First-principles data

compound	functional	first-electron relaxation energy [eV]	optical trap energy of the first electron [eV]
HfO2 at Δμ(O) = −2 eV with an atom missing from a fourfold-coordinated site adjacent to scandium	r2SCAN (Freysoldt)	1.09	2.93